{"compound": "wurtzite GaN", "space_group": "#186", "system": "nearest-neighbor Mn(Ga)–V(N) pair, charge +3, spin 2, about Cs symmetry, nucleus: Ga with 4 N at 1.92 to 1.99 Å, 3.13 Å from the atom with the most spin, mean of 2 alike", "method": "r2SCAN on HSE06 geometries", "remark": "the sign means little, as η is near 1", "e²qQ/h for ⁶⁹Ga [MHz]": 15.4}